Simulation summary

[transition-state theory on optB88-vdW//r2SCAN+rVV10] amorphous HfO2 with 6.7 OH per nm², reaction [C3H7O]* + HfCp(NMe2)3 → NMe2* + [C3H7O]Hf(C5H5)(NMe2)2 (HfCp(NMe2)3 = (cyclopentadienyl)tris(dimethylamido)hafnium) at a full inhibitor layer of isopropanol (bound by iPrOH + OH* → C3H7O* + H2O; 5.0 per nm²), less one molecule per cell,, 1.19 nm² cell, gas at 10 Pa (remark: not checked against measurements; from a constrained structure, not a true saddle; one patch of a glass that a learned potential made; with estimated vibrations): activation energy of the reaction from the adsorbed state, from the local Arrhenius slope at 250 °C = 4.25 eV, log10 of the surface reaction rate constant relative to the adsorbed state, k in s⁻¹, T = 250 °C = -32.9, log10 γ (γ = reaction probability per collision) at 250 °C = -43.9
[r2SCAN + a Boltzmann size-effect model] CuAl2-type AgIn₂, (101) top surface, current along [11-1], single crystal with fully diffuse surfaces (remark: not checked against measurements; its bulk resistivity comes from a calculation that missed its lab check): square-wire resistivity at 295 K and 5 nm linewidth = 27.4 μΩ·cm, square-wire resistivity at 295 K and 10 nm linewidth = 20.3 μΩ·cm, square-wire resistivity at 295 K and 20 nm linewidth = 16.6 μΩ·cm